Li₂BeTeBr₂ (#156)
functional: hybrid DFT (HSE06)
computed minimum vertical gap between the valence and conduction bands: 3.22 eV